First-principles data

| formula | space group | method | DOS within ~0.2 eV of EF [states/eV per atom] | spin polarisation near the Fermi level [%] | maximum local spin moment [Bohr magnetons] |
|---|---|---|---|---|---|
| alpha-Sr₂VO₄ | I4/mmm | r2SCAN | 0.282 | 96.90 | 0.857 |